Simulation summary

cubic BaF2 [Fm-3m], (110) surface, slab thickness = 4.3 Å by r2SCAN+rVV10 => E_surf 0.5 J m-2; vs experiment: BaF2 (Fm-3m): surface energy = 0.28 J/m² (experimental)
tetragonal ZnPd3Y2Si4 [P-4m2], Au-for-Pd substitution (4-fold site), 1/12 substitution by HSE06 hybrid DFT => substitution energy 0.9 eV
Ag3InGa3 [P63/mmc], (0001) surface, 4.7 Å film by DFT (PBEsol) (remark: doubtful) => average DOS within approximately ±0.2 eV of the Fermi level 0.373 states/eV per atom
hexagonal Fe3Y2Si [P6_3/mmc] by HISS => average DOS within approximately ±0.4 eV of the Fermi level 0.467 states/eV per atom, spin polarisation near the Fermi level -32.01 %, maximum atom-resolved spin moment 2.857 Bohr magnetons
hexagonal VNbCSn [P-6m2], (11-20) surface, slab thickness = 7.9 Å by r2SCAN meta-GGA => average DOS within approximately ±0.2 eV of the Fermi level 0.716 states/eV per atom
trigonal FeNaO6I [P312], (11-20) surface, slab thickness = 10.0 Å by HISS => ionisation energy 9.3 eV
triclinic ZnCd3S3Te [P1], Ag-for-Cd substitution (site 2 of 6), 1/12 substitution by HSE06 hybrid DFT => calculated energy gap between occupied and unoccupied states 0.000 eV
tetragonal GaLiO2 [I-42d], neutral O vacancy, 32-atom host supercell, chemical potentials taken from the elemental phases by DFT (PBEsol) => defect formation enthalpy ΔHf 4.2 eV
CaF2-type NiSi2, (311) surface, slab thickness = 4.9 Å by r2SCAN meta-GGA => average DOS within approximately ±0.2 eV of the Fermi level 0.403 states/eV per atom
hexagonal Co12Y2P7 [P-6] by PBEsol+DMFT => maximum PM-phase persistent d-shell moment 0.449 Bohr magnetons, maximum equal-time d-shell moment 1.473 Bohr magnetons
FeRuCoNi [Fmmm] by BEEF-vdW (remark: doubtful: it includes the strain energy of another functional's geometry) => formation enthalpy 0.1 eV atom⁻¹
monoclinic Sn2SiTe3S [Cm] by HLE17 => mh* (harmonic average over directions) 0.319 m0
SrZrPI [R3m], (11-20) surface, 6.1 Å film by v2-sregTM => average DOS within approximately ±0.2 eV of the Fermi level 0.679 states/eV per atom
BaLaTe2 [R3m], neutral Ba interstitial, 28-atom cell by HSE06 hybrid DFT => average DOS within approximately ±0.4 eV of the Fermi level 0.469 states/eV per atom
tetragonal Ni4MgAs2 [P4_2/mnm], neutral As vacancy, 28-atom host supercell, chemical potentials taken from the elemental phases by DFT (PBEsol) => defect formation enthalpy ΔHf 1.9 eV
CaLaPTe [R3m], (11-20) surface, 6.5 Å film by DFT-LDA => CBM depth below vacuum 3.4 eV
MgTiNb2O8 [C2], Ge substituting for Nb (8-fold site), 1 in 4 by LDA+U => calculated largest energy gap near the Fermi level 2.843 eV, calculated energy gap between occupied and unoccupied states 0.000 eV
tetragonal Cr7V [I4/mmm], (100) surface, slab thickness = 8.0 Å by PET-OMat-S (machine-learned potential) => E_surf 3.2 J m-2
tetragonal PdKCsH4 [I-4m2], (100) surface, slab thickness = 6.1 Å by DFT (PBEsol) => ionisation energy 4.5 eV
monoclinic CaSr3CdO5 [Cm] by DFT (PBEsol) => formation enthalpy -2.5 eV atom⁻¹
TaSe2, S-for-Se substitution in a sheet, 1/24 substitution by r2SCAN meta-GGA (remark: doubtful: the cells may differ in a second way, such as a distortion that only some of them made, so their differences needn't come from the stated change) => cell parameter a 3.468 Å, thickness d from the bottommost to the topmost atom 3.496 Å, change in the in-plane area per atom 0.024 %
Pd2AgSb [Fm-3m] by r2SCAN meta-GGA => average DOS within approximately ±0.2 eV of the Fermi level 0.455 states/eV per atom, mean carrier speed at the Fermi energy 6.937 10⁵ m/s
monoclinic NbBiBa2O6 [C2/m] by MACE-MPA-0 (machine-learned potential) => frequency of the lowest Γ-point optical mode (negative values denote imaginary frequencies) 37.94 cm⁻¹
orthorhombic AlAu2Ba6 [Fmmm] by DFT (PBEsol) => frequency of the lowest Γ-point optical mode (negative values denote imaginary frequencies) 35.42 cm⁻¹
tetragonal Al2PtSrSi [I4mm], (100) surface, slab thickness = 12.6 Å by PET-OMAD-S (machine-learned potential) => E_surf 1.1 J m-2
monoclinic MnCoS3 [P2_1/m], (100) surface, slab thickness = 17.0 Å by DFT (PBEsol) => E_vac − EF 5.5 eV
monoclinic AlSBr [C2/m], Ge-for-Al substitution, 1/12 substitution by rVV10 => total magnetization of the cell 1 Bohr magnetons, maximum atom-resolved spin moment 0.172 Bohr magnetons
Ag2CdSiSeTe3 [Cm], (010) surface, 17.5 Å film by HSE06 hybrid DFT => mean NN distance 2.537 Å, extent of the slab's atomic coordinates along the surface normal 17.56 Å, minimum interatomic distance 2.308 Å
tetragonal In4PAs2Sb [I-4], neutral As self-interstitial, 32-atom host supercell, chemical potentials taken from the elemental phases by SCAN+rVV10 (remark: doubtful: it includes the strain energy of another functional's geometry) => defect formation enthalpy ΔHf 2.4 eV
GaCoGe, (110)-oriented film, thickness: approx. 10 Å, indexing: ordered cell by PBEsol+DMFT => maximum PM-phase persistent d-shell moment 0.216 Bohr magnetons, maximum equal-time d-shell moment 1.401 Bohr magnetons, ratio of the quasiparticle effective mass to the band mass 1.305
HfTa4Ir5 [P4/mmm], (110) surface, 6.1 Å film by r2SCAN meta-GGA => E_surf 2.8 J m-2
Sr [Im-3m], (111) surface, 13.5 Å film by r2SCAN+rVV10 => E_vac − EF 2.6 eV; vs experiment: Sr (Fm-3m): work function = 2.7 eV (approximate value, photoelectric)